PBEsol predicts that the (110) surface of ScInN2 (P4/mmm) (9.1 Å film) has a surface energy per unit area of 1.04 J/m^2.

r2SCAN predicts that the rutile titania(100) surface (P4<sub>2</sub>/mnm, tetragonal) (film 6.9 angstroms in thickness) (remark: doubtful: it includes the strain energy of another functional's geometry) has a surface energy per unit area of 1.07 J/m^2. In experiments on TiO2 (rutile, P42/mnm), the mean surface energy is 2.2 J/m² (anhydrous surface).

PBE gives the Ni<sub>2</sub>Fe(110) surface (I4/mmm, tetragonal) (film 8.9 angstroms in thickness) a surface energy per unit area of 2.25 J/m^2.

SevenNet-l3i5 (machine-learned potential) predicts that the Ga<sub>4</sub>PAs<sub>3</sub>(11-20) surface (R3m, rhombohedral) (film 4.0 angstroms in thickness) has a surface energy per unit area of 0.48 J/m^2.

LDA gives the Pd<sub>6</sub>Ge<sub>2</sub>Si(10-10) surface (P-62m, hexagonal) (film 5.8 angstroms in thickness) (remark: doubtful: it includes the strain energy of another functional's geometry) a surface energy per unit area of 1.67 J/m^2.

PBEsol gives the (001) face of yttrium dodecaboride (YB<sub>12</sub>) (Fm-3m, cubic) (film 3.7 angstroms in thickness) a surface energy per unit area of 3.79 J/m^2.

r2SCAN gives the (100) surface of RuNiSi2 (P21) (4.6 Å film) a surface energy per unit area of 2.51 J/m^2.

LDA predicts that the C54 titanium digermanide(100) surface (Fddd, orthorhombic) (film 3.7 angstroms in thickness) (remark: doubtful: it includes the strain energy of another functional's geometry) has a surface energy per unit area of 1.72 J/m^2.

PBEsol predicts that the (100) surface of RuB2 (Pmmn) (5.7 Å film) has a surface energy per unit area of 2.88 J/m^2.

LDA predicts that the BiBaO<sub>2</sub>Cl(100) surface (Cmcm, orthorhombic) (film 5.8 angstroms in thickness) has a surface energy per unit area of 0.88 J/m^2.

PBE predicts that the WTa<sub>2</sub>Si<sub>6</sub>(001) surface (C222, orthorhombic) (film 19.6 angstroms in thickness) (remark: doubtful: it includes the strain energy of another functional's geometry) has a surface energy per unit area of 2.16 J/m^2.

MEAM (force field) gives the (100) face of platinum dialuminide (PtAl<sub>2</sub>) (I4/mcm, tetragonal) (film 9.1 angstroms in thickness) a surface energy per unit area of 0.85 J/m^2.